GaAs/AlP heterostructure (substrate: GaAs$_{0.0625}$P$_{0.9375}$(001)) | HSE06 + SOC | conduction band offset (AlP relative to GaAs) -0.590 eV | valence band offset (GaAs relative to AlP) 1.34 eV | theoretical band gap of GaAs 1.48 eV | theoretical band gap of AlP 2.23 eV
Pa2HfSiN2 (I-4m2) | r2SCAN meta-GGA | theoretical density 12.31 g/cm^3 | energy relative to the most stable decomposition products 39 meV atom⁻¹ | energy of cohesion 7.00 eV atom⁻¹ | DOS at the Fermi level 0.48 per eV per atom
Lu/BP(110) | r2SCAN meta-GGA | interfacial energy σ -1.80 J m-2
La$_{4}$Ti$_{3}$O$_{12}$(10-14) on an orthorhombic BaTiO$_{3}$(100) substrate | r²SCAN+rVV10 | separation work 1.67 J m-2 | minimum interfacial distance 1.84 Å | interface dipole barrier -0.777 eV
trigonal SiO$_{2}$(01-11) on a BeS(110) substrate | r²SCAN+rVV10 | separation work 0.684 J m-2 | minimum interfacial distance 1.49 Å | interface dipole barrier -0.758 eV
TiTaRe2 (Fm-3m) | r2SCAN meta-GGA | V/N 16 Å^3/atom
In0.6875Al0.3125As/In0.4375Al0.5625Sb on GaSb(110) | HSE06 + SOC | conduction band offset (In$_{0.4375}$Al$_{0.5625}$Sb relative to In$_{0.6875}$Al$_{0.3125}$As) 0.886 eV | valence band offset (In$_{0.6875}$Al$_{0.3125}$As relative to In$_{0.4375}$Al$_{0.5625}$Sb) -0.647 eV | theoretical band gap of In$_{0.6875}$Al$_{0.3125}$As 0.580 eV | theoretical band gap of In$_{0.4375}$Al$_{0.5625}$Sb 0.819 eV
InGaP$_{2}$(100) [zincblende (110)]/ZnAl$_{2}$S$_{4}$(110) heterostructure | r²SCAN+rVV10 with HSE06 band edges | valence band offset (InGaP$_{2}$ relative to ZnAl$_{2}$S$_{4}$) 1.48 eV | conduction band offset (InGaP$_{2}$ relative to ZnAl$_{2}$S$_{4}$) -0.153 eV
Fm-3m CaO(100) on Fm-3m HoN(100), fit 2 | r²SCAN+rVV10 with HSE06 band edges (remark: 4f levels left out) | valence band offset (CaO relative to HoN) -2.28 eV | conduction band offset (CaO relative to HoN) 2.20 eV
TaS$_{2}$(0001) on a CuSe$_{2}$(010) substrate | r²SCAN+rVV10 | separation work 0.330 J m-2 | minimum interfacial distance 3.08 Å | work function difference (TaS$_{2}$ minus CuSe$_{2}$) 0.894 eV
Ac(100) on an AlSb(100) substrate | r²SCAN+rVV10 | minimum interfacial distance 3.19 Å | interface dipole barrier -1.25 eV
A-lanthana | HSE06 hybrid DFT | theoretical band gap 5.3 eV [measured: band gap 6.0 eV (approximate)]